| Crystal | Space group | System | Functional | Remark | Result |
|---|---|---|---|---|---|
| a 6-atom Au cluster on α-cristobalite SiO2(101) with 4.9 single silanols per nm² | - | lowest flat-lying form | r2SCAN+rVV10 | the flat form isn't level | minimum Au–Au distance within the cluster 2.59 Å; shortest interatomic distance to H in the surface 2.30 Å; Σq_Bader over the cluster atoms 0.02 e; net spin magnetization of the cluster by Hirshfeld partitioning 0.0 μB; adhesion energy from a single-point free-cluster reference at the supported geometry (positive if bound) 1.89 eV |
| amorphous HfO2 surface with an OH density of 6.7 nm⁻² | - | reaction C5H13O3Si* + H2O → C5H14O3Si + OH* at a full inhibitor layer of trimethoxy(propyl)silane (bound by Si(nPr)(OMe)3 + H* → SiC5H13O2* + CH4O; 2.5 per nm²), 1.19 nm² cell, gas at 10 Pa | transition-state theory on rev-vdW-DF2//r2SCAN+rVV10 | r2SCAN+rVV10 missed its lab check on layers' densities and losses; one patch of a glass that a learned potential made; the loss may only thin the layer | log₁₀ of the net reaction rate per surface site (s⁻¹) at 150 °C, side reactions ignored -2.5; log₁₀ of the net reaction rate per surface site (s⁻¹) at 250 °C, side reactions ignored -1.9; log₁₀ of the net reaction rate per surface site (s⁻¹) at 350 °C, side reactions ignored -1.6; log₁₀ of the net reaction rate per surface site (s⁻¹) at 450 °C, side reactions ignored -1.3 |
| amorphous InGaZnO_x (In/Ga/Zn molar ratio 1/1/4) | - | O atom (neighbours Zn at 1.93 Å (which has 4 O), Zn at 1.95 Å (4 O), Zn at 1.95 Å (4 O), Zn at 2.31 Å (5 O); 2.36 Å from the defect) with the most spin in its sphere at interstitial H (charge 0; as H on metal; nearest metals Zn at 1.8 Å, Zn at 2.0 Å, In at 2.4 Å, Zn at 2.6 Å and In at 3.0 Å) | r2SCAN | a learned potential made the glass; the structure isn't a minimum in HSE06; this form is never the stable one in HSE06 | l = 0 component of the spin population in the atom's PAW augmentation sphere 0.005 electrons; α minus β p-electron population in the atom's PAW sphere 0.194 electrons |
| gas-phase dissociative ionization e⁻ + TiCpH → TiH⁺ + Cp + 2 e⁻ | - | - | CCSD(T)//ωB97X-D3(BJ) | not checked against measurements | 0 K thermochemical limit for the reaction 11.26 eV |
| H_i in amorphous InGaZnO4 generated with a cooling rate of 270 K/ps | - | 168-atom sample no. 5 | r2SCAN + transition-state theory | a learned potential made the glass; not checked against measurements | H/D diffusivity ratio, DH/DD, at 100 °C 2.5; H/D diffusivity ratio, DH/DD, at 200 °C 1.9; H/D diffusivity ratio, DH/DD, at 300 °C 1.7; H/D diffusivity ratio, DH/DD, at 400 °C 1.5 |
| second transition state in the aqueous cleavage of the Si-H bond of Si(SiH3)3-H (a cluster model of silicon) by OH⁻ with N(CH3)4⁺ | - | 3 further explicit waters, etchant at 1 mol/L, its parts already together, associative path; at this point: Si-H breaks | B3LYP-D4/C-PCM | - | internuclear distance of the scissile Si–H bond to the leaving group 2.308 Å; unsigned wavenumber of the imaginary mode 133 cm⁻¹ |
| SiCl2I2(ads) → SiClI2(ads) + Cl(ads) on Si-terminated tetragonal WSi2(112) | - | - | r2SCAN+rVV10//rev-vdW-DF2 | not checked against measurements; an adsorbate has partly split | reaction energy E_rxn, non-interacting separate adsorbates -0.80 eV |
| the gas-phase dissociative electron attachment e⁻ + SeS2 → SeS + S⁻ | - | - | CCSD(T)//ωB97X-D3(BJ) | not checked against measurements | 0 K thermochemical limit for the reaction 0.30 eV |
| the gas-phase dissociation PH2(OSiMe3) → PH2 + OSiMe3 | - | - | r2SCAN-D4//ωB97X-D3(BJ) | not checked against measurements | bond dissociation energy (BDE) at 0 K 3.66 eV |
| ZrSi | Cmcm, No. 63 | point defect Zr(i), in an open site, not as a dumbbell, lowest such form found | r2SCAN | - | relaxation volume in a 96-site supercell 32.0 Å³; Bader charge of the Zr interstitial 0.37 e |
| Mg/Hf co-substituted GaN in the layered hexagonal phase, kept flat, with cation-site fractions of 16.7% and 16.7%, respectively | - | stress-free, one quasi-random Ga32Mg8Hf8N48 cell | r2SCAN+rVV10 | - | effective CN of N 4.1; average first-shell bond length of N 2.021 Å |
| amorphous Ta2O5 surface with an OH density of 4.7 nm⁻² | - | reaction O-H* + Hf(NMe2)4 → O-Hf(NMe2)3* + HNMe2 (Hf(NMe2)4 = tetrakis(dimethylamido)hafnium) at a full inhibitor layer of acetylacetone (enol) (bound by Hacac + OH* → C5H7O2* + H2O; 3.1 per nm²), less one molecule per cell,, 1.27 nm² cell | ωB97M-V//r2SCAN+rVV10 | not checked against measurements; one patch of a glass that a learned potential made; other bonds change too; the slab has a lower form | TS energy relative to separated reactants -2.37 eV; ΔE, separated reactants → adsorbed products -2.93 eV; reaction energy from the separated reactants to the separated products -2.07 eV |